DFT results

According to rev-vdW-DF2//r2SCAN+rVV10, SiH4 adsorbed on Si(100)-(2×1), with one Br on each dimer atom (coverage 0.85 per nm², intact) (remark: not checked against measurements) has an adsorption energy (negative if bound) of -0.14 eV.
At the r2SCAN+rVV10//rev-vdW-DF2 level, Al(CH3)BrCl on the Al-terminated (110) surface of Al3Ta (remark: the same calculation in rev-vdW-DF2 missed its lab check) shows an adsorption energy (negative if bound) of -2.18 eV and a formation energy (against Al(s), HBr(g), CH4(g), HCl(g) and H2(g)) of -3.73 eV.
At the r2SCAN+rVV10 level, 3-hexyne adsorbed on amorphous SiO2 with 2.1 OSiMe3 and 2.1 OH per nm² (adsorbed as the whole molecule, 0.69 per square nanometre) (remark: not checked against measurements; distant slab atoms move, so it may depend on the cell's size; one small patch, and a learned potential made the glass; the surface is metastable, as it has a lower form; at best metastable, as a reacted form is lower in r2SCAN+rVV10) shows an adsorption energy (negative if bound) of -0.67 eV.
According to rev-vdW-DF2//r2SCAN+rVV10, EtI adsorbed on β-Si3N4(0001) with 6.0 NH2 and 6.0 NH per nm² (coverage 0.67 per nm², intact) (remark: not checked against measurements) has an adsorption energy (negative if bound) of -0.40 eV.
At the r2SCAN+rVV10 level, Mo(CO)6 on an a-HfO2 surface with an OH density of 6.7 nm⁻² (adsorbed as the whole molecule, 0.84 per square nanometre) (remark: not checked against measurements; one small patch, and a learned potential made the glass) shows an adsorption energy (negative if bound) of -0.75 eV.
At the RPBE-D3//r2SCAN+rVV10 level, AlCl3 adsorbed on hydroxylated wurtzite ZnO(10-10), with 3.0 terminal OH, 3.0 bridging OH and 3.0 H2O per nm² (adsorbed as the whole molecule, 0.75 per square nanometre) (remark: not checked against measurements; counts from the monomer, though the vapour can be largely dimers; a bond of the surface opens) shows an adsorption energy (negative if bound) of -2.13 eV.
According to r2SCAN+rVV10, Cl2 adsorbed on the clean InP(110) surface (adsorbed as the whole molecule, 0.68 per square nanometre) (remark: this method missed its lab check; at best metastable, as a reacted form is lower in r2SCAN+rVV10) has an adsorption energy (negative if bound) of -0.61 eV.
At the r2SCAN+rVV10//rev-vdW-DF2 level, NiCp2 adsorbed on Si-terminated NiSi2(111) (remark: the same calculation in rev-vdW-DF2 missed its lab check) shows an adsorption energy (negative if bound) of -1.02 eV and a formation energy (against Ni(s), CH4(g) and H2(g)) of 13.04 eV.